DFT results

Within DFT-LDA, a CaAs$_{2}$(010) slab (space group Pnma) (7.6 Å thick film) is found to have an electron affinity of 3.40 eV.
Neutral oxygen at an interstitial site ($\mathrm{O_{i}}$) in Mo$_{6}$Ta$_{5}$Hf (space group Immm) (simulation box of 24 atoms) was studied in r²SCAN, where its largest shift of a host atom equals 0.308 Å.
Within MACE-MPA-0+D3(BJ) (machine-learned potential), neutral nitrogen at an interstitial site ($\mathrm{N_{i}}$) in YSiO (space group R-3m) (pure-element reservoirs, 24-atom supercell) is found to have a formation energy of 0.07 eV.
Within r2SCAN+rVV10, a BiCuS$_{2}$(11-20) slab (space group R-3m) (10.4 Å thick film) is found to have an ionization energy of 4.95 eV.
an Al$_{3}$Pd$_{4}$Ti(11-20) slab (space group R-3m) (4.3 Å thick film) was studied in HSE12, where its calculated band gap equals 0.00 eV.
Within HSE, a RhSc$_{6}$As$_{2}$(10-10) slab (space group P-62m) (12.7 Å thick film) is found to have a work function of 2.77 eV.
Within GGA-PBEsol, ZnTiZr$_{4}$ (space group Cmmm) is found to have a lowest optical phonon at the zone centre (negative if imaginary) of 95.90 cm⁻¹.
Within r²SCAN, a TlNa$_{2}$PS$_{4}$(100) slab (space group I-42m) (14.1 Å thick film) is found to have an electron affinity of 3.12 eV.
Within r2SCAN+rVV10, CdAg$_{2}$SiS$_{2}$Se$_{2}$ (space group Fmm2) is found to have a calculated band gap of 0.94 eV.
Within PBEsol+DMFT, the (001) surface of Pd2In (space group Pnma) (8.2 Å film) is found to have a largest lasting moment of a d shell in the paramagnet of 0.008 μB, a largest instantaneous moment of a d shell of 0.653 μB and a mass enhancement of the quasiparticles of 1.013.
BeNaSb (space group P6$_{3}$/mmc) was studied in HSEsol, where its calculated widest gap near the Fermi level equals 1.452 eV and its calculated gap between filled and empty levels equals 1.452 eV.
Within PET-OMat-S (machine-learned potential), Al$_{2}$Co$_{3}$Ti (space group Cmmm) is found to have a shear modulus (Hill average) of 73.44 GPa, a Young's modulus (Hill average) of 193.1 GPa, a Poisson's ratio (Hill average) of 0.315, a longitudinal speed of sound in a polycrystal of 6.535 km/s, a transverse speed of sound in a polycrystal of 3.397 km/s and an elastic Debye temperature of 492.8 K.
Within HSE, a neutral In vacancy (site 1 of 2) in ScInGaN3 (space group C2) (36-atom cell, from the pure elements) (remark: doubtful: it includes the strain energy of another functional's geometry) is found to have a formation energy of 5.86 eV.
Within HISS, an IrBa$_{3}$O$_{6}$(010) slab (space group C2/m) (6.0 Å thick film) (remark: not the ground state) is found to have a magnetic moment of 0.30 μB per atom.
A neutral titanium vacancy ($\mathrm{V_{Ti}}$) in Al$_{5}$Ti$_{2}$ (space group I4/mmm) (35-atom simulation cell, Ti-rich chemical potentials) was studied in GGA-PBEsol, where its formation energy equals 2.04 eV.
Within GGA-PBEsol, hafnium on the titanium site ($\mathrm{Hf_{Ti}}$) (site 3 of 3) in CrTi$_{5}$N$_{6}$ (space group C2/m) (1-in-15 replacement) (remark: not the ground state) is found to have a density of states within about 0.4 eV of the Fermi level of 0.488 states/eV per atom, a spin polarisation near the Fermi level of 12.86 %, a net spin moment of the cell of 6.026 μB and a largest spin moment on one atom of 1.828 μB.
AgCs$_{2}$Cl$_{7}$ (space group I4/mmm) was studied in PET-OMat-S (machine-learned potential), where its formation energy equals -1.17 eV per atom.
Within GGA-PBEsol, Cu substituting for Fe in Fe3Ge (space group Pm-3m) (1 in 24) is found to have a density of states within about 0.4 eV of the Fermi level of 0.922 states/eV per atom, a spin polarisation near the Fermi level of -51.63 %, a net spin moment of the cell of 46.99 μB and a largest spin moment on one atom of 2.130 μB.
ZnRh$_{2}$Y$_{2}$ (space group C2/c) was studied in GGA-PBEsol, where its density of states within about 0.2 eV of the Fermi level equals 0.529 states/eV per atom, its shear modulus (Hill average) equals 34.20 GPa, its Young's modulus (Hill average) equals 92.65 GPa, its Poisson's ratio (Hill average) equals 0.355, its longitudinal speed of sound in a polycrystal equals 4.437 km/s and its transverse speed of sound in a polycrystal equals 2.106 km/s.
Selenium on the tellurium site ($\mathrm{Se_{Te}}$) (next to 1 Ag and 3 Pt) in Ag$_{3}$Pt$_{3}$Te$_{8}$ (space group R-3m) (1-in-16 replacement) was studied in r²SCAN, where its lattice constant a equals 8.126 Å, its lattice constant c equals 20.02 Å, its mean distance from the doped site to its 4 nearest neighbours equals 2.656 Å and its change in volume per atom equals -1.240 %.
Within HSE, Ga$_{6}$ZnHf (space group P4/mmm) is found to have a density of states within about 0.4 eV of the Fermi level of 0.334 states/eV per atom.
The (110) surface of MgHgSe2 (space group I-42d) (6.4 Å film) was studied in r²SCAN, where its calculated smallest direct gap equals 1.962 eV.
Sr substituting for Mg in MgAl2O4 spinel (space group Fd-3m) (1 in 8) was studied in DFT-LDA (remark: doubtful: it includes the strain energy of another functional's geometry), where its substitution energy equals 1.84 eV.
Mn$_{3}$NbTi$_{2}$ (space group P4/mmm) was studied in PBEsol+DMFT, where its largest lasting moment of a d shell in the paramagnet equals 1.166 μB and its largest instantaneous moment of a d shell equals 2.319 μB.
Pb$_{2}$Al$_{2}$PdNi (space group P-4m2) was studied in PBEsol+DMFT, where its largest lasting moment of a d shell in the paramagnet equals 0.021 μB, its largest instantaneous moment of a d shell equals 0.946 μB and its mass enhancement of the quasiparticles equals 1.055.
Within HSE06+D3(BJ), a freestanding sheet of 2H-VSe$_{2}$ (space group P6$_{3}$/mmc) (number of layers: 2) (remark: doubtful) is found to have an electron affinity of 5.40 eV.
W$_{3}$Se$_{4}$STe (space group Cm) was studied in PET-OMat-S+D3(BJ) (machine-learned potential), where its shear modulus (Hill average) equals 33.36 GPa, its Young's modulus (Hill average) equals 83.54 GPa, its highest zone-centre vibration of the computed cell equals 388.9 cm⁻¹, its energy of mixing from W3Se5Te and W3S5Te in the Cm structure equals -2.472 meV/atom and its Poisson's ratio (Hill average) equals 0.252.
Zn$_{2}$RuZr$_{3}$ (space group P4/mmm) was studied in HSE, where its bulk modulus equals 135 GPa.
Within OFR2, a neutral tantalum-on-hafnium antisite defect ($\mathrm{Ta_{Hf}}$) (site 1 of 2) in TaHf$_{4}$C$_{5}$ (space group R-3m) (pure-element reservoirs, 30-atom supercell) (remark: doubtful: it includes the strain energy of another functional's geometry) is found to have a formation energy of 0.68 eV.
Within HISS, CaGaBSnO$_{6}$ (space group R3) is found to have a volume of 11.9 Å³ per atom.
The (100) surface of Al6AsSb5 (space group C2) (19.3 Å film) was studied in HSE, where its calculated smallest direct gap equals 1.213 eV.
a MoTiSi(001) slab (space group Pnma) (4.0 Å thick film) was studied in vdW-DF2, where its work function equals 4.32 eV.